Calculated properties

Within r²SCAN, the hafnium titanium nitride HfTiN₂ (Pmmn) (biaxial ε_∥ = -1.5%, (001) plane) is found to have an electronic DOS in a window of about ±0.2 eV centered on the Fermi energy of 0.348 states/eV per atom. Within PBEsol+SOC, SiSn (R3̄m) is found to have an electronic DOS in a window of about ±0.2 eV centered on the Fermi energy of 0.234 states/eV per atom and an avg. Fermi velocity v_F of 4.394 10⁵ m/s.